DFT results

Crystal & Case & Functional & Remark & Result \\
\hline
amorphous In-Ga oxide (In:Ga = 2:1) & O atom (bonded to 3 In and 1 Ga; 3.17 Å from the defect) at an O vacancy (charge 0; the missing O was bonded to 2 In and 1 Ga; nearest metals Ga at 1.5 Å, In at 1.9 Å, In at 2.4 Å, In at 3.2 Å and Ga at 3.3 Å) & HSE06 on r2SCAN geometries & such values missed their lab check; a learned potential made the glass & ¹⁷O quadrupolar coupling constant C_Q 1.71 MHz \\
wurtzite GaN & nearest-neighbor N_i–P_N pair, charge 0, spin 1/2, about Cs symmetry, nucleus: Ga with 4 N at 1.93 to 1.96 Å, 5.07 Å from the atom with the most spin, mean of 2 alike & DD-PBE0 on HSE06 geometries & the isotropic part lacks core polarization & gallium-69 contact hyperfine constant 24.9 MHz; Ga-69 dipolar hyperfine constant A_dip (A∥ = A_iso + 2A_dip) 1.97 MHz \\
the aqueous cleavage of the Si-Si bond of Si(SiH3)F2-SiH3 (a cluster model of silicon) by F⁻ & 6 further explicit waters, etchant at 1 mol/L, an alternative to the lowest path found, associative path & r2SCAN-D4/SMD//B3LYP-D4 & this method missed its lab check & ΔG‡ at 25 °C (maximum rise in G from the reactants or any prior minimum) 59.2 kJ/mol \\
Sn-substituted Pca2₁ HfO2, 6.25% of cation sites & polar-phase (001) in-plane lattice, ε∥ = 0%, this phase in its lowest-energy epitaxial orientation, single quasirandom Hf30Sn2O64 supercell & r2SCAN meta-GGA & not checked against measurements & energy relative to the polar orthorhombic Pca2_1 film 0.0 meV per formula unit \\
amorphous In-Ga-Zn oxide (In:Ga:Zn = 1:3:6) & O atom (neighbours Zn at 1.97 Å (which has 4 O), Zn at 1.97 Å (4 O), In at 2.20 Å (6 O), In at 2.37 Å (6 O)), defect-free, quenched sample 6, 1 eV broadening, energy scale calibrated to ZnO's measured peak & LAK with a full core hole on r2SCAN geometries & such values missed their lab check; a learned potential made the glass & oxygen K-edge XAS onset (0.25 Mb cross-section threshold) 531.87 eV; spectral centroid Ec of the oxygen K-edge absorption in the range 528 to 548 eV 538.06 eV; oxygen K-edge absorption peak energy (1st of 2 peaks) 533.5 eV; O K-edge absorption peak energy (2nd of 2 peaks) 537.4 eV \\
Mg+Nb co-substituted HfO2 with the tetragonal P42/nmc structure (cation-site fractions: 3.12% Mg, 6.25% Nb) & zero stress, one Hf29Nb2MgO64 special quasirandom structure (SQS) & r2SCAN+rVV10 & - & mean Bader net atomic charge on niobium 2.85 e; mean Bader net atomic charge on hafnium 2.74 e; mean Bader net atomic charge on magnesium 1.77 e; mean Bader net atomic charge on oxygen -1.36 e \\
α-cristobalite SiO2(101) with 4.9 single silanols per nm² & band of the antisymmetric Si-C stretch of CH3 bonded to Si (mixed with the rock of CH3 bonded to Si; one mode per cell) at the reacting site after the step O-H* + SiMe3(NMe2) → O-SiMe3* + HNMe2, 1.6 nm² cell & DFT (PBEsol) & such values missed their lab check in r2SCAN+rVV10; the product may have lower forms; less sure, as it couples to atoms that were held & ω_harm 674 cm⁻¹ \\
dissociation of adsorbed HCHO into adsorbed CH2 and O on Ir(111) at an EtCp precoverage of 1.9 nm⁻² & A = 1.61 nm² & r2SCAN+rVV10//rev-vdW-DF2 & the same calculation in rev-vdW-DF2 missed its lab check on clean surfaces' barriers & energy barrier for the surface reaction from the adsorbed initial state 1.01 eV \\